When a Ge(Al) center in W3Mo3Al2 (No. 155) (1 in 8) is calculated with DFT (r2SCAN), the lattice constant a is 7.012 Å, the lattice constant c is 8.587 Å, the mean distance from the doped site to its 12 nearest neighbours is 2.774 Å and the change in volume per atom is -0.087 %.
When an Y(Ti) center in Heusler TiCo2Al (1 in 8) is calculated with DFT (r2SCAN), the lattice constant a is 5.848 Å, the mean distance from the doped site to its 8 nearest neighbours is 2.639 Å and the change in volume per atom is 2.564 %.
We ran r2SCAN+rVV10 on As substituting for Se (site 1 of 4) in Sn3Ge5Se5Te3 (Cm) (1 in 10) and found that its lattice constant a is 9.430 Å, its lattice constant b is 8.006 Å, its lattice constant c is 12.15 Å, its mean distance from the doped site to its 3 nearest neighbours is 2.626 Å and its change in volume per atom is -0.917 %.
When Nb3ZnIn2 (No. 123) is calculated with DFT (r2SCAN), the lattice constant a is 2.931 Å, the lattice constant c is 12.74 Å, the density is 8.708 g/cm³, the mean distance to the nearest neighbour is 2.859 Å and the mean distance from In to its 12 nearest neighbours is 3.017 Å.
When Ti2Cr2CN3 (No. 166) is calculated with DFT (r2SCAN), the lattice constant a is 2.989 Å and the lattice constant c is 28.84 Å.
We ran DFT (PBEsol) on a Pt(Al) center in NiAl2O4 (No. 141) (1 in 8) and found that its lattice constant a is 5.745 Å, its lattice constant c is 8.159 Å, its mean distance from the doped site to its 6 nearest neighbours is 2.038 Å and its change in volume per atom is 2.423 %.
When a Nb(Ti) center (12-fold site) in TiW (No. 146) (1 in 16) is calculated with DFT (r2SCAN), the lattice constant a is 7.172 Å, the lattice constant c is 8.794 Å, the mean distance from the doped site to its 12 nearest neighbours is 2.855 Å and the change in volume per atom is 0.361 %.
We ran r2SCAN+D3(BJ) on a Pt(Sn) center in 2H-SnS2 (No. 164) (1 in 9) and found that its lattice constant a is 3.642 Å, its lattice constant c is 5.926 Å, its mean distance from the doped site to its 6 nearest neighbours is 2.398 Å and its change in volume per atom is -1.382 %.
When Y2Pt9Ag (P4/mmm) is calculated with DFT (r2SCAN), the lattice constant a is 4.055 Å and the lattice constant c is 12.19 Å.
When a P(S) center in FrAg3S2 (No. 164) (1 in 12) is calculated with DFT (r2SCAN), the lattice constant a is 5.902 Å, the lattice constant c is 6.479 Å, the mean distance from the doped site to its 3 nearest neighbours is 2.391 Å and the change in volume per atom is 0.574 %.
When a Sn(As) center (next to 3 Se) in As2SSe2 (No. 2) (1 in 12) is calculated with rVV10, the lattice constant a is 3.506 Å, the lattice constant b is 8.915 Å, the lattice constant c is 9.412 Å, the mean distance from the doped site to its 3 nearest neighbours is 2.712 Å and the change in volume per atom is -0.661 %.
We ran hybrid DFT (HSE06) on Al2NP (Cm) and found that its lattice constant a is 11.41 Å, its lattice constant b is 3.458 Å, its lattice constant c is 6.050 Å, its density is 2.804 g/cm³, its mean distance to the nearest neighbour is 2.017 Å and its β of the conventional cell is 101.0 °.
When a sheet of CaMnCl6 is calculated with DFT (PBEsol), the lattice constant a is 6.501 Å and the height between the outermost atoms is 2.664 Å.
We ran DFT (r2SCAN) on Pd substituting for Sb in rhombohedral Sb (R-3m) (1 in 32) and found that its lattice constant a is 4.287 Å, its lattice constant c is 11.55 Å, its mean distance from the doped site to its 6 nearest neighbours is 2.868 Å and its change in volume per atom is -3.029 %.
When Sc3Cu2Ga3 (No. 63) is calculated with DFT (r2SCAN), the lattice constant a is 4.116 Å, the lattice constant b is 9.876 Å and the lattice constant c is 13.60 Å.
We ran DFT (r2SCAN) on a Cl(Se) center (site 1 of 3) in SrHgGeSe4 (No. 40) (1 in 16) and found that its lattice constant a is 10.88 Å, its lattice constant b is 10.68 Å, its lattice constant c is 6.841 Å, its mean distance from the doped site to its 2 nearest neighbours is 2.716 Å and its change in volume per atom is -0.456 %.
When AgIn2 (I4/mcm) is measured, a = 6.883, c = 5.615 Å (CuAl2 type). When CuAl2-type AgIn2 is calculated with DFT (r2SCAN) (remark: doubtful: the k-mesh, or the interpolation on it, may be too coarse), the lattice constant a is 6.923 Å and the lattice constant c is 5.608 Å.
When an As(Te) center (next to 1 Cd, 2 Mg and 1 Zn) in MgCdZn2Te4 (No. 6) (25% As) is calculated with DFT (r2SCAN), the lattice constant a is 7.355 Å, the lattice constant b is 4.298 Å, the lattice constant c is 7.484 Å, the mean distance from the doped site to its 4 nearest neighbours is 2.547 Å and the change in volume per atom is -6.128 %.
We ran DFT (r2SCAN) on ScRh2NiB (No. 123) and found that its lattice constant a is 4.100 Å and its lattice constant c is 3.856 Å.
When Sr3Mg2Al4 (No. 12) is calculated with DFT (PBEsol), the lattice constant a is 11.71 Å, the lattice constant b is 4.823 Å, the lattice constant c is 9.354 Å, the density is 2.818 g/cm³, the mean distance to the nearest neighbour is 2.963 Å and the β of the conventional cell is 110.6 °.
When La2Ir4Sn3Sb (C222) is calculated with DFT (PBEsol), the lattice constant a is 6.344 Å, the lattice constant b is 6.353 Å and the lattice constant c is 10.67 Å.
We ran DFT (r2SCAN) on MoPAs (No. 12) and found that its lattice constant a is 8.802 Å, its lattice constant b is 3.259 Å, its lattice constant c is 7.608 Å, its density is 7.105 g/cm³, its mean distance to the nearest neighbour is 2.441 Å and its β of the conventional cell is 120.2 °.
We ran hybrid DFT (HSE06) on Ca2LaTaN4 (No. 31) and found that its lattice constant a is 7.672 Å, its lattice constant b is 6.740 Å and its lattice constant c is 5.438 Å.
We ran DFT (r2SCAN) on MgPb2SnS4 (P-1) and found that its lattice constant a is 4.049 Å, its lattice constant b is 7.076 Å and its lattice constant c is 7.110 Å.